Computed values

Task: estimate the r2SCAN+rVV10 result for cubic CaTl3 [Pm-3m].
Answer: mass per unit volume 9.93 g cm⁻³, E_hull (compound itself excluded from the hull) -15 meV per atom, energy of cohesion 2.62 eV/atom and density of states at the Fermi level 0.47 per eV per atom

Q: What does DFT (r2SCAN) give for monoclinic Hf8C3N4 [C2/m]?
A: The mass per unit volume is 13.20 g cm⁻³, the E_hull (compound itself excluded from the hull) is 25 meV per atom, the energy of cohesion is 7.70 eV/atom and the density of states at the Fermi level is 0.18 per eV per atom.

In the lab, TiAl (L1_0, P4/mmm) shows a cohesive energy of 4.51 eV per atom. In the lab, TiAl (P4/mmm) shows a density of 3.8 g/cm³.
Task: estimate the DFT (r2SCAN) result for B2 TiAl [Pm-3m].
Answer: mass per unit volume 3.90 g cm⁻³, E_hull (compound itself excluded from the hull) 139 meV per atom, energy of cohesion 4.44 eV/atom and density of states at the Fermi level 1.01 per eV per atom

Task: estimate the r2SCAN+rVV10 result for rhombohedral CsPt2Te3 [R-3m].
Answer: mass per unit volume 7.72 g cm⁻³, E_hull (compound itself excluded from the hull) -35 meV per atom and energy of cohesion 4.10 eV/atom

Task: estimate the DFT (r2SCAN) result for rhombohedral Nb4CN3 [R-3m].
Answer: mass per unit volume 8.07 g cm⁻³, E_hull (compound itself excluded from the hull) 153 meV per atom, energy of cohesion 6.98 eV/atom and density of states at the Fermi level 0.37 per eV per atom

Task: estimate the DFT (r2SCAN) result for triclinic Bi3Mo2AsO12 [P1].
Answer: mass per unit volume 7.15 g cm⁻³, E_hull (compound itself excluded from the hull) 13 meV per atom and energy of cohesion 4.76 eV/atom

Q: What does r2SCAN+rVV10 give for trigonal Y3Bi2Te [P-3m1]?
A: The mass per unit volume is 7.39 g cm⁻³, the E_hull (compound itself excluded from the hull) is 9 meV per atom, the energy of cohesion is 4.74 eV/atom and the density of states at the Fermi level is 0.31 per eV per atom.

Task: estimate the DFT (r2SCAN) result for trigonal BaGa2H2 [P-3m1].
Answer: mass per unit volume 5.28 g cm⁻³, E_hull (compound itself excluded from the hull) -92 meV per atom, energy of cohesion 3.03 eV/atom and density of states at the Fermi level 0.04 per eV per atom

When ZnAl2Se4 (I-4) is measured, the density is 4.37 g/cm³ (direct experimental density, not x-ray).
Task: estimate the r2SCAN+rVV10 result for ZnAl2Se4 [I-4].
Answer: mass per unit volume 4.35 g cm⁻³, E_hull (compound itself excluded from the hull) -28 meV per atom and energy of cohesion 3.83 eV/atom

Q: What does DFT (r2SCAN) give for tetragonal CuInSiS4 [I-4]?
A: The mass per unit volume is 3.64 g cm⁻³, the E_hull (compound itself excluded from the hull) is -7 meV per atom and the energy of cohesion is 3.95 eV/atom.

Q: What does DFT (r2SCAN) give for orthorhombic Sc4BiS2 [Cmcm]?
A: The mass per unit volume is 5.15 g cm⁻³, the E_hull (compound itself excluded from the hull) is 9 meV per atom, the energy of cohesion is 4.96 eV/atom and the density of states at the Fermi level is 0.38 per eV per atom.

Task: estimate the DFT (r2SCAN) result for cubic Pb2Y2O7 [Fd-3m].
Answer: mass per unit volume 7.71 g cm⁻³, E_hull (compound itself excluded from the hull) -35 meV per atom and energy of cohesion 5.39 eV/atom

Q: What does DFT (r2SCAN) give for double perovskite LiLa2NbO6?
A: The mass per unit volume is 6.10 g cm⁻³, the E_hull (compound itself excluded from the hull) is 5 meV per atom and the energy of cohesion is 6.61 eV/atom.

Task: estimate the DFT (r2SCAN) result for cubic La12Ni6Pb [Im-3].
Answer: mass per unit volume 6.85 g cm⁻³, E_hull (compound itself excluded from the hull) -9 meV per atom, energy of cohesion 4.41 eV/atom and density of states at the Fermi level 1.11 per eV per atom

Q: What does DFT (r2SCAN) give for rhombohedral Sr3CaGe8 [R32]?
A: The mass per unit volume is 4.86 g cm⁻³, the E_hull (compound itself excluded from the hull) is 82 meV per atom, the energy of cohesion is 3.70 eV/atom and the density of states at the Fermi level is 0.06 per eV per atom.

Q: What does r2SCAN+D4 give for orthorhombic Er4Sb3Te [Pmmm]?
A: The mass per unit volume is 8.48 g cm⁻³, the E_hull (compound itself excluded from the hull) is 2 meV per atom and the density of states at the Fermi level is 0.23 per eV per atom.

Measurements on GaS (hexagonal, P63/mmc) find a density of 3.75 g/cm³.
Task: estimate the r2SCAN+D4 result for rhombohedral GaS [R-3m].
Answer: mass per unit volume 3.90 g cm⁻³ and E_hull (compound itself excluded from the hull) 5 meV per atom

Task: estimate the r2SCAN+rVV10 result for Y6In2O [Fm-3m].
Answer: mass per unit volume 5.75 g cm⁻³, E_hull (compound itself excluded from the hull) 51 meV per atom, energy of cohesion 4.81 eV/atom and density of states at the Fermi level 0.58 per eV per atom

When Cu2CdSiS4 (Pmn21) is measured, the density is 4.2621 g/cm³ (low-temperature, orthorhombic, X-ray density).
Q: What does r2SCAN+rVV10 give for wurtzite-stannite Cu2CdSiS4?
A: The mass per unit volume is 4.35 g cm⁻³, the E_hull (compound itself excluded from the hull) is -16 meV per atom and the energy of cohesion is 3.98 eV/atom.

Task: estimate the DFT (r2SCAN) result for monoclinic ZnIn2SeS3 [P2/m].
Answer: mass per unit volume 4.57 g cm⁻³, E_hull (compound itself excluded from the hull) 4 meV per atom and energy of cohesion 3.33 eV/atom

Task: estimate the DFT (r2SCAN) result for orthorhombic LiSc5Cd6 [Immm].
Answer: mass per unit volume 5.89 g cm⁻³, E_hull (compound itself excluded from the hull) 11 meV per atom, energy of cohesion 2.65 eV/atom and density of states at the Fermi level 0.72 per eV per atom

Task: estimate the r2SCAN+rVV10 result for monoclinic Pd5Te [C2/m].
Answer: mass per unit volume 11.60 g cm⁻³, E_hull (compound itself excluded from the hull) 20 meV per atom, energy of cohesion 4.32 eV/atom and density of states at the Fermi level 0.69 per eV per atom

Task: estimate the DFT (r2SCAN) result for TbCu4In [F-43m].
Answer: mass per unit volume 9.47 g cm⁻³, E_hull (compound itself excluded from the hull) -28 meV per atom and density of states at the Fermi level 0.04 per eV per atom

Task: estimate the DFT (r2SCAN) result for orthorhombic La3Bi2Te [Immm].
Answer: mass per unit volume 7.39 g cm⁻³, E_hull (compound itself excluded from the hull) -1 meV per atom, energy of cohesion 4.62 eV/atom and density of states at the Fermi level 0.37 per eV per atom

Task: estimate the DFT (r2SCAN) result for L21 Au2MnAl.
Answer: mass per unit volume 12.25 g cm⁻³, E_hull (compound itself excluded from the hull) 16 meV per atom, energy of cohesion 3.78 eV/atom and density of states at the Fermi level 0.36 per eV per atom

Task: estimate the DFT (r2SCAN) result for tetragonal GdRuSn [P4/nmm].
Answer: mass per unit volume 9.00 g cm⁻³, E_hull (compound itself excluded from the hull) -28 meV per atom, energy of cohesion 5.11 eV/atom and density of states at the Fermi level 0.63 per eV per atom

Task: estimate the DFT (r2SCAN) result for tetragonal MnFeAl4 [P4/mmm].
Answer: mass per unit volume 4.54 g cm⁻³, E_hull (compound itself excluded from the hull) 35 meV per atom, energy of cohesion 3.93 eV/atom and density of states at the Fermi level 0.21 per eV per atom

Q: What does DFT (r2SCAN) give for rhombohedral Fe6CoSi [R-3m]?
A: The mass per unit volume is 7.64 g cm⁻³, the E_hull (compound itself excluded from the hull) is 22 meV per atom, the energy of cohesion is 4.83 eV/atom and the density of states at the Fermi level is 0.48 per eV per atom.

Task: estimate the DFT (r2SCAN) result for Zn2MnTa2O8 [C2/c].
Answer: mass per unit volume 7.52 g cm⁻³, E_hull (compound itself excluded from the hull) 8 meV per atom and energy of cohesion 5.95 eV/atom

Task: estimate the r2SCAN+rVV10 result for Ho3As2S [Immm].
Answer: mass per unit volume 8.28 g cm⁻³, E_hull (compound itself excluded from the hull) -5 meV per atom and density of states at the Fermi level 0.23 per eV per atom

Task: estimate the r2SCAN+rVV10 result for trigonal Sb2Br9 [P-3m1].
Answer: mass per unit volume 3.62 g cm⁻³, E_hull (compound itself excluded from the hull) 125 meV per atom, energy of cohesion 2.08 eV/atom and density of states at the Fermi level 0.27 per eV per atom

When ThAl (Cmcm) is measured, the density is 8.111 g/cm³ (X-ray density).
Q: What does DFT (r2SCAN) give for orthorhombic ThAl [Cmcm]?
A: The mass per unit volume is 7.97 g cm⁻³, the E_hull (compound itself excluded from the hull) is 12 meV per atom, the energy of cohesion is 5.13 eV/atom and the density of states at the Fermi level is 0.61 per eV per atom.